First-principles data

1. aqueous H₂O₂ etch step on an oxidized Ge nitride surface (cluster GeF₃-NH₂, Ge-N bond broken, O-O bond kept), 3 additional explicit water molecules, 1 M etchant, associative mechanism: ωB97M-V/C-PCM//B3LYP-D4 (remark: this method missed its lab check; in ωB97M-V/SMD it lies below a neighboring minimum, so is no barrier from that side) ΔG(TS3, H transfer) vs. separated reactants at 25 °C 0.9 kJ mol⁻¹
2. HI on Cl-precovered Rh(111) (6.0 Cl/nm²), surface cell area 1.01 nm²: rev-vdW-DF2 (remark: this method missed its lab check on clean surfaces) adsorption energy ΔE_ads (exothermic negative) -0.79 eV
3. the reaction IrCp(CO)2* → IrCp(CO)* + CO* on Ir(211) precovered with 1.6 (Cp) per nm², 1.82 nm² cell: optB88-vdW//rev-vdW-DF2 (remark: the same calculation in rev-vdW-DF2 missed its lab check on clean surfaces' barriers) intrinsic activation energy of the surface step, from the adsorbed reactant 0.03 eV, E_TS relative to the gas-phase reactant -4.57 eV, ΔE_a,app (covered − clean), with gas-phase reference states 0.09 eV
4. monoclinic HfO2 (P21/c), Ca on Hf's site, charge -1, spin 1/2, about C1 symmetry: HSE (remark: this charge is never the stable one) net unpaired spin on all calcium atoms combined 0.00 electrons, net unpaired spin on all hafnium atoms combined -0.03 electrons, net unpaired spin on all oxygen atoms combined 1.03 electrons
5. wurtzite-type AlN with lithium substituted on 16.7% and phosphorus on 16.7% of the cation sites, fully relaxed, one Al₃₂Li₈P₈N₄₈ SQS, uniform switching through the layered hexagonal (P6_3/mmc) structure: DFT-LDA (remark: not checked against measurements) ΔE_sw (switching barrier) 163.6 meV per formula unit, reaction energy of polarization switching, E_final − E_initial, without dopant rearrangement 4.5 meV per formula unit, P_s along c (ΔP/2) 138.2 μC/cm²
6. reaction Cu(hfac)(cod)* → Cu(hfac)* + cod* on Al-terminated θ-CuAl2(001) precovered with 3.8 C2H5 per nm², 1.83 nm² cell, cod: 1,5-cyclooctadiene, hfac: hexafluoroacetylacetonate: harmonic transition-state theory on optB88-vdW//rev-vdW-DF2 (remark: the same calculation in rev-vdW-DF2 missed its lab check on clean surfaces' barriers; the layer rearranges into a higher form than its reference, and a lower one may exist; an adsorbed state may be short-lived; it may split as it lands; the surface itself rearranges; may be too fast, as any rise to the separated fragments isn't counted; further bonds break past the saddle) log10 of the forward rate constant in s⁻¹ at 200 °C 9.9, log10 of the forward rate constant in s⁻¹ at 300 °C 10.6, log10 of the forward rate constant in s⁻¹ at 400 °C 11.1
7. Ni(CH₂CHCH₂)₂_ad on the NiAl(110) facet terminated by both Al and Ni and already bearing C₂H₅ at a surface density of 5.3 nm⁻², surface cell area 0.94 nm²: r2SCAN+rVV10//rev-vdW-DF2 (remark: the same calculation in rev-vdW-DF2 missed its lab check on clean surfaces; the layer has a lower arrangement that the search missed) adsorption energy ΔE_ads (exothermic negative) -0.61 eV
8. amorphous oxide with a metal composition of In:Ga:Zn = 1:2:1, O atom (bonded to 1 In and 2 Ga; 2.74 Å from the defect) at an O vacancy (charge 0; the missing O was bonded to 2 In, 1 Ga and 1 Zn; nearest metals Zn at 1.7 Å, In at 2.1 Å, In at 2.1 Å, Ga at 2.5 Å and In at 3.3 Å): HSE06 on r2SCAN geometries (remark: such values missed their lab check; a learned potential made the glass) ¹⁷O C_Q 6.05 MHz
9. the reaction Ru(acac)3(g) + 7/3 BH3(g) → Ru(s) + 7/3 BH2OC(CH3)(CHC(CH3)(O))(g) + 4/3 C2H4(g) + 2/3 CO2(g) + 5/6 H2(g), acac: acetylacetonate: RPBE//rev-vdW-DF2 (remark: this method missed its lab check, putting depositions too far uphill) reaction energy from total electronic energies -4.56 eV, reaction free energy ΔG(T = 200 °C, p_i = 1 bar for each gas) -5.83 eV, reaction free energy ΔG(T = 300 °C, p_i = 1 bar for each gas) -6.09 eV, reaction free energy ΔG(T = 400 °C, p_i = 1 bar for each gas) -6.35 eV
10. beta-Ga₂O₃ (C2/m), beryllium substituting for gallium (BeGa), Ga site with O coordination number 4 and average bond distance 1.84 Å, supercell moment 1 μB for charge 0, 0 μB for charge -1: HISS (remark: such values missed their lab check) photoluminescence linewidth at 0 K for recombination of a conduction-band electron with the defect in charge state 0 0.62 eV
11. indium gallium oxide (amorphous, 3 In per 1 Ga), O atom (bonded to 3 In and 1 Ga at 2.02 to 2.36 Å), pristine, quenched model 8: r²SCAN (remark: such values missed their lab check; a learned potential made the glass) ¹⁷O C_Q 2.03 MHz, quadrupolar asymmetry parameter η_Q 0.53
12. GaN, strontium substituting for gallium (SrGa), charge 0, spin 1/2, about Cs symmetry, nucleus: Ga with 4 N at 1.92 to 1.96 Å, 1.96 Å from the atom with the most spin, mean of 2 alike: PBEsol on HSE06 geometries (remark: the isotropic part lacks core polarization) isotropic hyperfine parameter a(⁶⁹Ga) -56.3 MHz, b(⁶⁹Ga) (axial hf term, A∥ = a + 2b) -1.26 MHz